Simulation summary

AM05 run on Ta₂Ru₃Al (space group P4/mmm, #123), (101)-oriented surface, film thickness 11.8 Å (remark: doubtful: it includes the strain energy of another functional's geometry) finished: surface energy = 3.4 J/m²
DFT-r2SCAN run on Au3Sn4 (space group C2/m), (100) surface, 7.5 Å film finished: surface energy = 0.8 J/m²
DFT-r2SCAN run on NaPdO₆I (space group P312, #149), (112̄0)-oriented surface, film thickness 5.1 Å finished: surface energy = 1.4 J/m²
r2SCAN+SOC run on Ta₂VRu₅ (space group Pbam, #55), (100)-oriented surface, film thickness 5.3 Å (remark: doubtful: it includes the strain energy of another functional's geometry) finished: surface energy = 3.1 J/m²
BLYP run on Ni2AgCuIn2 (space group P3m1), (11-20) surface, 8.7 Å film (remark: doubtful: it includes the strain energy of another functional's geometry) finished: surface energy = 0.1 J/m²
DFT-r2SCAN run on ScZrRuIr (space group F4̄3m, #216), (110)-oriented surface, film thickness 6.8 Å finished: surface energy = 2.2 J/m²
PET-OMat-S (machine-learned potential) run on MgZrSb₂ (space group P3̄m1, #164), (101̄0)-oriented surface, film thickness 10.6 Å finished: surface energy = 0.7 J/m²
r2SCAN+D3(BJ)-ATM+SOC run on TaPtCuZn (space group F4̄3m, #216), (110)-oriented surface, film thickness 4.3 Å (remark: doubtful: it includes the strain energy of another functional's geometry) finished: surface energy = 2.1 J/m²
HISS run on Y3Pd2 (space group P4/mbm), (100) surface, 15.4 Å film (remark: doubtful: it includes the strain energy of another functional's geometry) finished: surface energy = 1.2 J/m²
DFT-HSE06 run on TaW₂B₄ (space group Immm, #71), (100)-oriented surface, film thickness 7.7 Å (remark: doubtful: it includes the strain energy of another functional's geometry) finished: surface energy = 3.4 J/m²
PBEsol+U run on AmI₂ (space group P2₁/c, #14), (001)-oriented surface, film thickness 7.6 Å (remark: doubtful: it includes the strain energy of another functional's geometry) finished: surface energy = 0.3 J/m²
r2SCAN+SOC run on Hf₄InC₂As (space group P6̄m2, #187), (112̄0)-oriented surface, film thickness 6.7 Å (remark: doubtful: it includes the strain energy of another functional's geometry) finished: surface energy = 2.2 J/m²
rMS-RPBEl run on Ti₄PtZn (space group P4/mmm, #123), (101)-oriented surface, film thickness 8.9 Å (remark: doubtful: it includes the strain energy of another functional's geometry) finished: surface energy = 2.1 J/m²
GAM run on CuInSn (space group F4̄3m, #216), (110)-oriented surface, film thickness 17.8 Å (remark: doubtful: it includes the strain energy of another functional's geometry) finished: surface energy = 0.4 J/m²
HSEsol+SOC run on Pb₆S₅Te (space group P2/m, #10), (110)-oriented surface, film thickness 11.0 Å (remark: doubtful: it includes the strain energy of another functional's geometry) finished: surface energy = 0.3 J/m²
PBEsol+D3 run on wurtzite CdO, (112̄0)-oriented surface, film thickness 7.2 Å finished: surface energy = 1.2 J/m² [measured: CdO (Fm-3m): mean surface energy 0.5 J/m² (rough surface enthalpy from heat of dissolution of powder, heat of solution calorimetry)]
HSE12s+SOC run on ScRu₂Bi (space group Fm3̄m, #225), (110)-oriented surface, film thickness 9.1 Å (remark: doubtful: it includes the strain energy of another functional's geometry) finished: surface energy = 1.7 J/m²
DFT (LDA) run on Mg₄SnSb (space group P4/mmm, #123), (101)-oriented surface, film thickness 3.9 Å (remark: doubtful: it includes the strain energy of another functional's geometry) finished: surface energy = 0.6 J/m²
DFT-PBEsol run on Ru₅Ni (space group R32, #155), (101̄0)-oriented surface, film thickness 8.0 Å finished: surface energy = 3.6 J/m²
r2SCAN+D3(BJ)-ATM run on V₂AlC (space group R3m, #160), (112̄0)-oriented surface, film thickness 8.6 Å finished: surface energy = 3.3 J/m²
DFT (LDA) run on BaSi₂ (space group P6/mmm, #191), (101̄1)-oriented surface, film thickness 11.6 Å (remark: doubtful: it includes the strain energy of another functional's geometry) finished: surface energy = 0.6 J/m²
DFT-HSE06 run on Ru₄Ir₄Co (space group I4/mmm, #139), (110)-oriented surface, film thickness 11.3 Å (remark: doubtful: it includes the strain energy of another functional's geometry) finished: surface energy = 3.6 J/m²
DFT-PBEsol run on NiAgSe₃ (space group C2/m, #12), (010)-oriented surface, film thickness 17.3 Å finished: surface energy = 0.9 J/m²
DFT-PBEsol run on SrCeN₂ (space group R3̄m, #166), (112̄0)-oriented surface, film thickness 10.8 Å finished: surface energy = 1.3 J/m²
HSE03 run on ordered Mg₀.₅Zn₀.₅S (space group Pmn2₁, #31), (100)-oriented surface, film thickness 11.7 Å (remark: doubtful: it includes the strain energy of another functional's geometry) finished: surface energy = 0.5 J/m²
r2SCAN+rVV10 run on W₃Mo₂Ni (space group Amm2, #38), (110)-oriented surface, film thickness 7.8 Å finished: surface energy = 3.5 J/m²
DFT (LDA) run on Ti4Fe (space group I4/m), (100) surface, 14.1 Å film (remark: doubtful: it includes the strain energy of another functional's geometry) finished: surface energy = 2.5 J/m²
SevenNet-0 (machine-learned potential) run on Na₂TiNi₂S₄ (space group C2/m, #12), (010)-oriented surface, film thickness 7.0 Å finished: surface energy = 0.5 J/m²
DFT-PBEsol run on MnFeSn₄ (space group I422, #97), (100)-oriented surface, film thickness 12.9 Å finished: surface energy = 1.2 J/m²
DFT-r2SCAN run on Ca₂ZrO₄ (space group Pbam, #55), (010)-oriented surface, film thickness 9.8 Å finished: surface energy = 1.3 J/m²
DFT-PBEsol run on Ti₃WCo₂ (space group P4/mmm, #123), (110)-oriented surface, film thickness 8.6 Å finished: surface energy = 2.4 J/m²
EAM (force field) run on Zr₅Fe₄Co (space group P4/mmm, #123), (110)-oriented surface, film thickness 4.4 Å finished: surface energy = 2.3 J/m²